DFT results

When AlB2-type TiB<sub>2</sub> in P6/mmm, #191 is calculated with r²SCAN, the bulk modulus is 260 GPa. As measured, TiB2 (P6/mmm) has a bulk modulus of 251 GPa (298 K, adiabatic). We ran PET-OMAD-S+D3(BJ) (machine-learned potential) on AlBrI<sub>2</sub> in Cm, #8 (remark: without LO-TO splitting) and found that its highest Γ-point phonon frequency is 425 cm^-1.